Calculated properties

We ran r2SCAN, of the electrons alone, at long wavelengths on La2SnS4 (Cc) and found that its birefringence magnitude is 0.029 and its optical index n is 2.904.

We ran r2SCAN, of the electrons alone, at long wavelengths on CsAlSiS4 (C2) and found that its birefringence magnitude is 0.213 and its optical index n is 1.722.

When MgBe2Br6 (Pmm2) is calculated with r2SCAN, of the electrons alone, the birefringence magnitude is 0.065 and the optical index n is 1.777.

When MgAl2Se2S2 (R-3m) is calculated with r2SCAN, of the electrons alone, at long wavelengths, the birefringence magnitude is 0.092 and the optical index n is 2.204.

We ran r2SCAN, of the electrons alone, at long wavelengths on Ba3Zr2Se3S4 (I4/mmm) and found that its birefringence magnitude is 0.078 and its optical index n is 2.764.

We ran r2SCAN, of the electrons alone, at long wavelengths on RbScTe4 (P4/nbm) and found that its birefringence magnitude is 1.577 and its optical index n is 3.317.

When Li2SrNF (Cmcm) is calculated with r2SCAN, of the electrons alone, the birefringence magnitude is 0.166 and the optical index n is 2.066.

We ran HSE06, of the electrons alone, at long wavelengths on ThTe2 (Fm-3m) and found that its birefringence magnitude is 0.000 and its optical index n is 3.190.